First-principles data

With DFT (r2SCAN), we obtain for neutral $\mathrm{v_{Sn}}$ (next to 2 S and 4 Se) in a sheet of SnSSe (27-atom cell, from the pure elements) (remark: doubtful: it includes the strain energy of another functional's geometry) a formation energy of 4.05 eV.

With DFT (PBE), we obtain for a neutral O vacancy (site 2 of 2) in Sc2GaAlO6 (R3) (40-atom cell, from the pure elements) (remark: doubtful: it includes the strain energy of another functional's geometry) a formation energy of 5.18 eV.

With DFT (PBEsol), we obtain for neutral $\mathrm{Cu_{i}}$ in Ge$_{2}$PbC$_{3}$ (P3m1) (24-atom cell, from the pure elements) a formation energy of 3.45 eV.

Calculations on a neutral Si-on-C antisite (site 2 of 2) in Si6GeC5 (P31m) (36-atom cell, from the pure elements) with DFT (PBEsol) (remark: doubtful: it includes the strain energy of another functional's geometry) yield a formation energy of 1.85 eV.

Calculations on neutral $\mathrm{B_{i}}$ in MnS (manganese monosulfide) (R$\bar{3}$m) (28-atom cell, Mn-rich) with DFT (PBE) (remark: doubtful: it includes the strain energy of another functional's geometry) yield a formation energy of 2.65 eV.

Calculations on neutral $\mathrm{v_{In}}$ in chalcopyrite lithium indium telluride (32-atom cell, from the pure elements) with DFT (LDA) (remark: doubtful: it includes the strain energy of another functional's geometry) yield a formation energy of 2.96 eV.

With DFT (PBEsol), we obtain for neutral $\mathrm{v_{W}}$ in 2H-tungsten disulphide (P6$_{3}$/mmc) (24-atom cell, W-rich) (remark: doubtful: it includes the strain energy of another functional's geometry) a formation energy of 6.53 eV.

With SevenNet-0 (machine-learned potential), we obtain for a neutral gold antisite on the aluminum site (Au_Al) in rhombohedral Li2AuAlAs2 (R3m) (24-atom cell, from the pure elements) a formation energy of 0.21 eV.

With PET-OMAD-S (machine-learned potential), we obtain for neutral $\mathrm{Pt_{i}}$ in Pt$_{5}$TlSi (P4/mmm) (under +2.25% of biaxial strain in the (001) plane (on the ordered crystal's own axes), 28-atom cell, from the pure elements) a formation energy of 1.41 eV.

Calculations on a neutral C vacancy (site 2 of 3) in SiC (P3m1) (24-atom cell, C-rich) with DFT (PBE) yield a formation energy of 2.87 eV.

Calculations on neutral $\mathrm{v_{Ba}}$ (9-fold site) in orthorhombic barium disilicide (24-atom cell, Ba-rich) with DFT (PBE) yield a formation energy of 4.19 eV.

Calculations on neutral $\mathrm{v_{Zn}}$ (site 2 of 5) in MgZn$_{5}$O$_{6}$ (Cm) (36-atom cell, from the pure elements) with BLYP (remark: doubtful: it includes the strain energy of another functional's geometry) yield a formation energy of 5.41 eV.

Calculations on neutral $\mathrm{v_{Se}}$ (site 3 of 3) in Cu$_{2}$GeSe$_{3}$ (copper germanium selenide) (Cc) (36-atom cell, from the pure elements) with RPBE (remark: doubtful: it includes the strain energy of another functional's geometry) yield a formation energy of 1.20 eV.

With r²SCAN+rVV10, we obtain for neutral $\mathrm{O_{i}}$ in beta-strontium disilicide (30-atom cell, Sr-rich) (remark: doubtful: it includes the strain energy of another functional's geometry) a formation energy of -3.53 eV.

Calculations on neutral $\mathrm{v_{B}}$ (site 3 of 5) in B$_{5}$NP$_{4}$ (Cm) (30-atom cell, from the pure elements) with DFT (PBEsol) yield a formation energy of 1.61 eV.

Calculations on neutral $\mathrm{v_{In}}$ in ordered In$_{0.25}$Ga$_{0.75}$N (Amm2) (under -0.5% of biaxial strain in the (010) plane ({110} on the underlying cubic axes), 32-atom cell, from the pure elements) with DFT (PBE) yield a formation energy of 5.28 eV.

Calculations on neutral $\mathrm{v_{Ta}}$ in TiSiTaC$_{3}$ (Imm2) (30-atom cell, from the pure elements) with DFT (PBE) yield a formation energy of 3.99 eV.

With PBE+D3(BJ), we obtain for a neutral In vacancy (site 3 of 3) in In3GaSe4 (P3m1) (32-atom cell, from the pure elements) (remark: doubtful) a formation energy of 2.44 eV.

With DFT (LDA), we obtain for neutral $\mathrm{v_{O}}$ (4-fold site) in SrRuO$_{3}$ (SRO) (Cmcm) (30-atom cell, from the pure elements) a formation energy of 4.67 eV.

Calculations on neutral $\mathrm{Ga_{In}}$ (site 2 of 2) in In$_{2}$AlGaS$_{6}$ (R3) (30-atom cell, from the pure elements) with DFT (PBEsol) (remark: doubtful: it includes the strain energy of another functional's geometry) yield a formation energy of 0.17 eV.

Calculations on a neutral As vacancy in InGaNAs (P3m1) (36-atom cell, from the pure elements) with DFT (r2SCAN) yield a formation energy of 2.33 eV.

With DFT (LDA), we obtain for a neutral N vacancy in willemite-II Si3N4 (I-43d) (28-atom cell, N-rich) (remark: doubtful: it includes the strain energy of another functional's geometry) a formation energy of 6.24 eV.

Calculations on neutral $\mathrm{N_{i}}$ in MnTe (manganese(II) telluride) (Cmc2$_{1}$) (32-atom cell, Mn-rich) with DFT (r2SCAN) (remark: doubtful: it includes the strain energy of another functional's geometry) yield a formation energy of 1.24 eV.

With PBEsol+D3(BJ), we obtain for neutral $\mathrm{v_{Pb}}$ in Li$_{2}$MgPb (Fm$\bar{3}$m) (32-atom cell, from the pure elements) (remark: doubtful: it includes the strain energy of another functional's geometry) a formation energy of 2.27 eV.

With MACE-MPA-0 (machine-learned potential), we obtain for neutral $\mathrm{H_{i}}$ in ordered AlAs$_{0.75}$P$_{0.25}$ (P$\bar{4}$3m) (32-atom cell, from the pure elements) a formation energy of 1.07 eV.

With DFT (r2SCAN), we obtain for neutral $\mathrm{v_{Sn}}$ in KRbSn$_{2}$O$_{3}$ (R$\bar{3}$m) (28-atom cell, from the pure elements) (remark: doubtful: it includes the strain energy of another functional's geometry) a formation energy of 4.51 eV.

Calculations on neutral $\mathrm{H_{i}}$ in Li$_{2}$Ca (Fd$\bar{3}$m) (24-atom cell, Li-rich) with PET-OMAD-S (machine-learned potential) yield a formation energy of -0.68 eV.

With MACE-MPA-0+D3(BJ) (machine-learned potential), we obtain for a neutral S interstitial in InS (P-6m2) (32-atom cell, In-rich) a formation energy of 2.54 eV.

Calculations on neutral $\mathrm{v_{N}}$ (site 7 of 8) in Sn$_{2}$Ge$_{3}$SiN$_{8}$ (Pm) (28-atom cell, from the pure elements) with SevenNet-l3i5 (machine-learned potential) yield a formation energy of 0.51 eV.

Calculations on neutral $\mathrm{Ir_{In}}$ (12-fold site) in LaIrIn$_{5}$ (P4/mmm) (28-atom cell, from the pure elements) with optB88-vdW yield a formation energy of 0.97 eV.

With SevenNet-0 (machine-learned potential), we obtain for a neutral Mg vacancy in MgO (Fm-3m) (54-atom cell, Mg-rich) a formation energy of 6.99 eV.

Calculations on neutral $\mathrm{Se_{S}}$ (site 3 of 4) in Sn$_{4}$S$_{5}$TeSe$_{2}$ (Cm) (24-atom cell, from the pure elements) with DFT (LDA) (remark: doubtful: it includes the strain energy of another functional's geometry) yield a formation energy of 0.26 eV.